Computed values

Task: estimate the r²SCAN result for intermetallic TiTaNi (Fddd).
Answer: states at Fermi level with spin-orbit coupling 0.88 per eV per atom and cohesive energy with spin-orbit coupling 5.83 eV/atom

Q: What does r²SCAN give for TiNbRhAu (P4mm)?
A: The volume is 16.1 Å³/atom.

Task: estimate the r²SCAN result for As1 P5 Sc6 (C2/m).
Answer: bulk modulus 101 GPa

Task: estimate the r²SCAN result for the sodium erbium thulium oxide Na3Er2TmO6 (C2/m).
Answer: nearest neighbours (Tm–O) 2.24 Å, nearest neighbours (Er–O) 2.26 Å and nearest neighbours (Na–O) 2.49 Å

Q: What does r2SCAN+rVV10 give for C12H8FeMoN2O4 (P21/m)?
A: The other spins edge below the valence band top is 1.40 eV and the other spins edge above the conduction band bottom is 0.18 eV.

Q: What does r²SCAN give for the lanthanum iridium palladium germanide La2IrPd3Ge4 (P-4m2)?
A: The elastic constant (C11) is 182 GPa, the elastic constant (C12) is 71.0 GPa, the elastic constant (C13) is 111 GPa, the elastic constant (C33) is 170 GPa, the elastic constant (C44) is 57.3 GPa and the elastic constant (C66) is 11.3 GPa.

Task: estimate the r2SCAN+rVV10 result for the samarium protactinium selenide SmPaSe4 (C2/m).
Answer: mean Bader charge (Sm) 1.87 e, mean Bader charge (Pa) 2.17 e and mean Bader charge (Se) -1.01 e

Q: What does r2SCAN+rVV10 give for the cesium indium plutonium bromide Cs4In3PuBr12 (Im-3m)?
A: The nearest neighbours (Pu–Br) is 2.82 Å, the nearest neighbours (In–Br) is 2.87 Å and the nearest neighbours (Cs–Br) is 4.06 Å.